Simulation summary

According to r²SCAN, a free-standing 0.76 nm thick (111) film of OsSi (Pm-3m) (9 atomic layers, both faces Si-terminated, 300 K, current along [1-21]) (remark: not checked against measurements) has a ballistic conductance per width of 6.12 G₀/nm, a ballistic conductance per cross-sectional area of 0.620 ×10¹⁵ S/m², a ratio to the bulk's ballistic conductance per area of 1.34 and a ratio to the bulk's conductivity (at the same constant relaxation time) of 0.767.